Simulation summary

Si in place of Zr at the 180° domain wall on (100) in polar orthorhombic (Pca21) ZrO2, with the tetragonal pattern reversed and the polar layers in register, charge 0, defect at (0, 0, 0) of the non-polar parent's cell, one defect per 51 Å² of wall / r2SCAN+rVV10 (remark: not checked against measurements; the defect partly reverses its neighbours; the two domains differ here, though by symmetry they shouldn't; the wall slides freely from some places) / defect binding energy at the domain wall, where positive values favour binding -0.113 eV
gas-phase reaction ZnCl(StBu) → ZnCl(SH) + Me2C=CH2 / ωB97M(2)//PBE0-D3(BJ) (remark: not checked against measurements) / single-step enthalpy barrier at 298 K 229.5 kJ/mol
amorphous carbon-doped silicon oxide (SiCOH) with a methyl/Si molar ratio of one third (represented by Si<sub>30</sub>C<sub>10</sub>O<sub>55</sub>H<sub>30</sub>), reaction Si-O + H2O → Si-OH + H-O of one molecule with one Si-O bond, at one 1.6 Å bond picked as typical, with the attacked Si bonded to 4 O, and the leaving O to 2 Si at an angle of 145° to the bond / r2SCAN+rVV10 (remark: not checked against measurements; the glass is a bond-switching model) / energy of the unreacted molecule adjacent to the bond vs. the isolated molecule and guest-free glass -0.37 eV
amorphous SiO2 with one OH group to six Si (modelled as Si36O75H6), reaction Si-OH + HCl → Si-Cl + H2O of one molecule with one Si-OH bond, at one 1.62 Å bond picked as typical, with the attacked Si bonded to 4 O, and the leaving O to 1 H and 1 Si at an angle of 115° to the bond / r2SCAN+rVV10 (remark: this method missed its lab check on reaction energies; the glass is a bond-switching model) / net reaction energy (zero at infinitely separated molecule and glass, byproduct evolved as free gas, exothermic negative) 0.31 eV
gas-phase reaction AlBr → Al + Br / optB88-vdW//PBE0-D3(BJ) (remark: not checked against measurements) / 298 K enthalpy of reaction 431.0 kJ/mol
Mo(100) with one Mo atom 1.4 Å below the surface replaced by Al / BEEF-vdW on rescaled rev-vdW-DF2 geometries (remark: the same calculation in rev-vdW-DF2 missed its lab check on pure metals) / E<sub>sub</sub> (Al replacing Mo, solid Al and Mo as references) 0.16 eV / segregation energy E<sub>seg</sub> with respect to the same type of site at a depth of 4.6 Å (negative if this site is favoured) 0.32 eV
amorphous InGaZnO4, In atom (bonded to 5 O; 2.91 Å from the defect) at an O vacancy (charge 0; the missing O was bonded to 3 In and 1 Zn; nearest metals In at 1.3 Å, In at 2.1 Å, Zn at 2.2 Å, In at 2.9 Å and Ga at 3.0 Å) / HSE06 on r2SCAN geometries (remark: such values missed their lab check, which had only other elements; a learned potential made the glass) / quadrupole coupling constant C_Q of ¹¹⁵In -330 MHz
an O vacancy in a stack of monoclinic ZrO2(010) between TiN(001) electrodes with 5.5 more O per nm², 6.7 Å from the electrode's outer plane at interface 1, in the monoclinic ZrO2, at a site bonded to 3 Zr, 9.2×10¹³ per cm² / LAK (remark: one site in one model) / equilibrium defect charge state at the electrode's Fermi level 2 e / change in the electrode's Bader electron count caused by the defect 0.77
aqueous half-reaction [Fe(OH)2(H2O)4]⁺ + e⁻ ⇌ [Fe(OH)2(H2O)3] + H2O / r2SCAN-D4/SMD//B3LYP-D4 with no outer waters and a literature proton hydration energy (remark: the same calculation in ωB97M-V/SMD missed its lab check; the method's mean absolute error on like measurements is 0.26 V) / standard electrode potential vs SHE -0.32 V
pyridine adsorbed on Si0.5Ge0.5(100)-(2×1), with one Cl on each dimer atom, coverage 0.82 per nm², intact / rev-vdW-DF2//r2SCAN+rVV10 (remark: not checked against measurements; one random arrangement of the alloy; a bond of the surface opens) / adsorption energy (negative if bound) -0.55 eV
amorphous Si<sub>3</sub>N<sub>4</sub> with surface densities of 4.3 NH<sub>2</sub> and 4.3 NH per nm², reaction [C2H2O2]H* + RuO4 → [C2H2O2]ORuO2(OH)* at a full inhibitor layer of acetic acid (bound by AcOH + NH2* → C2H3O2* + NH3; 4.3 per nm²), less one molecule per cell,, 1.16 nm² cell, gas at 10 Pa / transition-state theory on HSE06-D3(BJ)//r2SCAN+rVV10 (remark: not checked against measurements; its edge-sharing tetrahedra may be unusually reactive; its electronic state is in doubt; one patch of a glass that a learned potential made; the slab has a lower form; with estimated vibrations) / log10 of the net rate per site in s⁻¹ at 150 °C, ignoring competing reactions -7.3 / log10 of the net rate per site in s⁻¹ at 250 °C, ignoring competing reactions -5.8 / log10 of the net rate per site in s⁻¹ at 350 °C, ignoring competing reactions -4.8
Zn in place of one Co atom 3.0 Å below the Co/Si-terminated CoSi(100) surface / rev-vdW-DF2 / signed vertical distance of Zn above the clean slab's top atoms -2.90 Å / displacement Δr of Zn from its nominal lattice site 0.17 Å / shortest Zn–Si distance 2.45 Å / shortest Zn–Co distance 2.54 Å / Zn Bader charge 0.19 e / max. host atom displacement 0.32 Å